First-principles data

Ba8Ti6O21 (No. 6) was studied in r2SCAN+U+rVV10, where its V/N equals 13.9 Å³ per atom.
CrNaF6 (No. 148) was studied in r2SCAN+U, where its E_f equals -2.55 eV/atom.